First-principles data

formula & case & theory & remark & electric quadrupole coupling constant C_Q of the ²H nucleus [MHz] & asymmetry ηQ of the quadrupole coupling tensor \\
\hline
amorphous ternary oxide containing indium and zinc in a mole ratio of 2 to 1 & H atom (of a hydroxyl; nearest O at 0.979 and 2.04 Å; its O has In at 2.19 Å (which has 5 O), In at 2.25 Å (6 O), In at 2.42 Å (6 O)) at an O vacancy holding two H (charge +2; as one H on metal and a hydroxyl; the missing O was bonded to 4 In; nearest metals In at 2.1 Å, In at 2.2 Å, In at 2.7 Å, In at 3.1 Å and In at 3.5 Å) & LAK on r2SCAN geometries & such values missed their lab check, which had only other elements; a learned potential made the glass & 0.254 & 0.09 \\
amorphous ternary oxide containing indium and zinc in a mole ratio of 1 to 3 & H atom (neighbours Zn at 1.71 Å (which has 3 O), Zn at 1.72 Å (3 O); nearest O at 2.79 and 2.88 Å) at an O vacancy holding one H (charge -1; as H on metal; the missing O was bonded to 1 In and 3 Zn; nearest metals Zn at 2.0 Å, Zn at 2.1 Å, Zn at 2.4 Å, In at 2.5 Å and Zn at 3.1 Å) & LAK on r2SCAN geometries & such values missed their lab check, which had only other elements; a learned potential made the glass; it may ionize in a larger cell; metals trap two of the electrons, and in HSE06 such forms are almost never as stable as charge +1; includes a lasting rearrangement of the glass & 0.042 & 0.77 \\
non-crystalline In–Ga–Zn oxide with [In]:[Ga]:[Zn] = 2:1:2 & H atom (neighbours In at 1.84 Å (which has 5 O), In at 2.23 Å (5 O); nearest O at 2.63 and 2.82 Å) at an O vacancy holding one H (charge -1; as H on metal; the missing O was bonded to 2 In and 2 Zn; nearest metals In at 2.2 Å, In at 2.2 Å, Zn at 2.5 Å, Zn at 2.9 Å and Zn at 3.0 Å) & HSE06 on r2SCAN geometries & such values missed their lab check, which had only other elements; a learned potential made the glass; it may ionize in a larger cell; metals trap two of the electrons, and in HSE06 such forms are almost never as stable as charge +1; includes a lasting rearrangement of the glass & 0.035 & 0.72 \\
non-crystalline In–Ga–Zn oxide with [In]:[Ga]:[Zn] = 1:4:1 & H atom (neighbours Ga at 1.56 Å (which has 3 O); nearest O at 2.56 and 2.59 Å) at an O vacancy holding one H (charge -1; as H on metal; the missing O was bonded to 1 In and 2 Ga; nearest metals Ga at 1.4 Å, In at 1.9 Å, Ga at 2.1 Å, In at 3.4 Å and Ga at 3.5 Å) & LAK on r2SCAN geometries & such values missed their lab check, which had only other elements; a learned potential made the glass; metals trap two of the electrons, and in HSE06 such forms are almost never as stable as charge +1 & 0.077 & 0.06 \\